Simulation summary

PET-OMat-S (machine-learned potential) predicts that tetragonal MoRu₂Al (P4/mmm, #123) has a formation energy of -0.35 eV atom⁻¹. GAM predicts that tetragonal Ir₅In₂Sn₅ (I4mm, #107) (remark: doubtful: the average over energy may be far from the value at the Fermi level itself, and can even change the other way) has a D(E) averaged from about 0.4 eV below to about 0.4 eV above E_F of 0.404 states/eV per atom. LDA predicts that the (110) facet of cubic HfCrFeAl (F4̄3m, #216) (8.6 Å thick) has a calculated VBM–CBM gap of 0.00 eV. WC predicts that a substitutional Na impurity at the Zr site (Na_Zr) (next to 4 Nb, 4 Zn and 6 Zr) in tetragonal Zr₄NbZn₃ (P4/mmm, #123) (with 25% sodium) has a D(E) averaged from about 0.4 eV below to about 0.4 eV above E_F of 0.856 states/eV per atom. PBEsol gives the (112̄0) facet of hexagonal MnFe₂Ni (P6̄m2, #187) (7.3 Å thick) (remark: doubtful) a mean nearest-neighbor separation of 2.359 Å, a separation of the film's two opposite outermost atomic planes of 6.110 Å and a min. internuclear distance of 2.324 Å. PBEsol predicts that a (010) film of BaIr2Sn2 (about 12 Å thick (on the ordered crystal's own axes), with Si for the outermost Sn) has a calculated VBM–CBM gap of 0.00 eV. MGGAC gives rhombohedral MgPd₃In₃ (R3̄m, #166) a D(E) averaged from about 0.4 eV below to about 0.4 eV above E_F of 0.386 states/eV per atom. LDA predicts that a substitutional P impurity at the C site (P_C) in tetragonal Al₄CN₂O (I4̄2m, #121) (sublattice concentration 1/5) has a calculated highest occupied to lowest unoccupied eigenvalue gap of 0.000 eV. EV93 predicts that a neutral Ca vacancy (V_Ca) in tetragonal Ca₂Au₄Ga₃Sn (P4̄m2, #115) (cell size N_atoms = 30) has a D(E) averaged from about 0.4 eV below to about 0.4 eV above E_F of 0.400 states/eV per atom. PBEsol gives hexagonal Na₃Ba₃PBi₂ (P6̄2m, #189) a directionally averaged hole effective mass (harmonic mean) of 0.185 m0, a G_VRH of 18.42 GPa, an aggregate Young's modulus Y (VRH) of 45.47 GPa, an elastic constant C11 of 48.41 GPa and an elastic constant C12 of 16.79 GPa. vdW-DF3-opt2 gives rhombohedral Pt₂NiAl₄ (R3̄m, #166) a D(E) averaged from about 0.2 eV below to about 0.2 eV above E_F of 0.398 states/eV per atom. r2SCANh predicts that neutral interstitial Se (Seᵢ) in trigonal ordered Hg₀.₃₇₅Zn₀.₆₂₅S₀.₆₂₅Se₀.₃₇₅ (P3m1, #156) (cell size N_atoms = 48) has a calculated largest gap near E_F of 0.977 eV and a calculated highest occupied to lowest unoccupied eigenvalue gap of 0.977 eV.